Calculations on Ca2NiPtGa (Imm2) (at 6 GPa) with r2SCAN yield a longest distance from Ca to its first shell of neighbours of 3.478 Å and a change in volume of -6.653 %.

With MS2, we obtain for FrBrCl (No. 12) (remark: doubtful: it includes the strain energy of another functional's geometry) a formation energy of -1.44 eV per atom.

Calculations on WCr<sub>2</sub> (No. 69) with TM yield a calculated band gap of 0.00 eV.

With r2SCAN, we obtain for CuPt-ordered Ga<sub>2</sub>PAs ((0001) in-plane biaxial strain of -0.5%) a lattice constant a of 3.909 Å, a lattice constant c of 19.30 Å, a density of 4.785 g/cm³, a mean distance to the nearest neighbour of 2.379 Å, a shortest distance from As to its first shell of neighbours of 2.416 Å and a longest distance from As to its first shell of neighbours of 2.450 Å.

Calculations on NaBeP (P-6m2) with r2SCAN (remark: doubtful) yield a hole mass (harmonic mean over directions) of 0.607 m_e.

Calculations on Sc<sub>4</sub>InAl (No. 187) with PBEsol yield a volume of 21.5 Å³ per atom.

Calculations on SiN<sub>2</sub> (No. 205) (+2% uniaxial deformation along [111], cell otherwise fixed) with N12 yield a static dielectric constant of 11.5.

Calculations on TiSiO4 (I-4m2) with PBEsol yield an elastic Debye temperature of 454.4 K.

With HSE06, we obtain for vanadium diantimonide (No. 140) ((110) in-plane biaxial strain of -1%) a density of states within about 0.2 eV of the Fermi level of 0.439 states/eV per atom, an energy relative to the unstrained cell of 3.259 meV/atom and a mean in-plane stress, positive in tension of -2.800 GPa.

With PET-MAD-S 1.6+D3(BJ) (machine-learned potential), we obtain for HfTi<sub>2</sub>S<sub>6</sub> (No. 162) ((0001) in-plane biaxial strain of -1%) a lowest optical phonon at the zone centre (negative if imaginary) of 79.63 cm⁻¹.

With MACE-MPA-0 (machine-learned potential), we obtain for Ca<sub>3</sub>ZnO<sub>4</sub> (No. 139) a lowest optical phonon at the zone centre (negative if imaginary) of -126.7 cm⁻¹.

Calculations on CaMnF<sub>6</sub> (No. 148) ((0001) in-plane biaxial strain of +1.5%) with HSE06 yield a calculated band gap of 5.61 eV.

With AFQMC, we obtain for rubidium calcium chloride (No. 221) a bulk modulus of 29 GPa.

With CAM-B3LYP, we obtain for AgSc<sub>4</sub>AlSe<sub>8</sub> (No. 111) a calculated smallest direct gap of 5.355 eV.

With LDA, we obtain for YIrAl<sub>4</sub>Si<sub>2</sub> (No. 123) a calculated band gap of 0.00 eV.

With PBEsol, we obtain for CdPb<sub>3</sub>S<sub>3</sub>Se (No. 160) a hole mass (harmonic mean over directions) of 0.303 m_e, a shear modulus (Hill average) of 25.33 GPa, a Young's modulus (Hill average) of 67.06 GPa, an elastic constant C11 of 92.06 GPa and an elastic constant C12 of 49.10 GPa.

With rev-vdW-DF2, we obtain for KLa<sub>2</sub>NbO<sub>6</sub> (No. 12) ((001) in-plane biaxial strain of -1%) a calculated band gap of 3.75 eV.

With HSE06, we obtain for Cs<sub>3</sub>Au<sub>3</sub>P<sub>2</sub> (No. 166) (+0.75% [11-20] uniaxial strain) a lowest optical phonon at the zone centre (negative if imaginary) of 27.58 cm⁻¹.

With MACE-MPA-0 (machine-learned potential), we obtain for CuTaO3 (R-3) (remark: doubtful: the cell is unstable against strain in DFT) a bulk modulus of 95 GPa.

With optB88-vdW, we obtain for Mg<sub>4</sub>SnTe<sub>5</sub> (No. 71) a formation energy of -0.78 eV per atom.

With r2SCAN, we obtain for CdZn3S4 (R3m) (at 6 GPa) a static dielectric constant of 8.0.

Calculations on TiPtCoAl (F-43m) with PBEsol+SOC (remark: not the ground state) yield a magnetic moment of 0.41 μB per atom.

Calculations on NbVN<sub>2</sub> (No. 156) with PET-MAD-S 1.6 (machine-learned potential) yield a lowest optical phonon at the zone centre (negative if imaginary) of 111.4 cm⁻¹.

With optB88-vdW, we obtain for NbReSe<sub>2</sub>Te<sub>2</sub> (No. 156) a density of states within about 0.2 eV of the Fermi level of 0.870 states/eV per atom and a largest spin moment on one atom of 0.005 μB.